Simulation summary

formula; symmetry; functional; average volume per atom [Å3/atom]
CsAuS; Cmcm; HSE06 hybrid DFT; 35.3